DFT results

DFT-PBEsol predicts that Re2CrMoO12 (space group I4/mmm) (remark: doubtful: the cell and its end members may not have kept one structure) has a mixing energy relative to ReMoO6 and ReCrO6 in the P4/mmm structure of -14.84 meV per atom.